Cd6Te7Zn (R3m, No. 160) | HSE06 | calculated band-gap energy 1.51 eV